First-principles data

crystal	space group	case	theory	result
ScAu8Ag2	-	(100)-cut slab, approximately 14 Å thick, indexed in the ordered unit cell, with Zn on the outermost Ag sites	r²SCAN	density of states within about 0.2 eV of the Fermi level 0.285 states/eV per atom
cubic BaSrPdAg	F-43m, No. 216	(110) slab, 13.5 Å slab	HSE	density of states within about 0.2 eV of the Fermi level 0.518 states/eV per atom
tetragonal LaPtPdGa2	P4/nmm, No. 129	(100) slab, 8.6 Å slab	BLYP	density of states within about 0.2 eV of the Fermi level 0.684 states/eV per atom
Np2Rh2In	P4/mbm	(100) surface, 11.2 Å film	GGA-PBEsol	density of states within about 0.2 eV of the Fermi level 2.739 states/eV per atom; spin polarisation near the Fermi level 75.06 %; largest spin moment on one atom 3.419 μB